Calculated properties

## MgCdZnS3 (space group P3m1)
PBEsol+D3 results
directionally averaged hole effective mass (harmonic mean): 0.480 m_e

## InAlCO (space group #186)
PBEsol results
remark: doubtful: the gap is so narrow that the bands may be inverted
directionally averaged hole effective mass (harmonic mean): 0.484 m_e

## CuYCl4 (space group #10)
optB88-vdW results
remark: doubtful
directionally averaged hole effective mass (harmonic mean): 2.692 m_e

## glaserite-type K3NaSe2O8 (space group P-3m1), +1.5% uniaxial strain along [1-100]
SCAN results
remark: doubtful
directionally averaged hole effective mass (harmonic mean): 5.948 m_e

## Sr3Ga2O5Cl2 (space group #139), on the lattice of Ca3Ga2O5Cl2
r2SCAN+D3(BJ) results
directionally averaged hole effective mass (harmonic mean): 1.461 m_e

## KLiTa2O6 (space group #155)
PBE results
directionally averaged hole effective mass (harmonic mean): 2.206 m_e

## Y2HfSiO7 (space group Cm)
PBE results
remark: doubtful
directionally averaged hole effective mass (harmonic mean): 1.689 m_e

## KBiHf2O6 (space group #38)
RPBE results
directionally averaged hole effective mass (harmonic mean): 1.843 m_e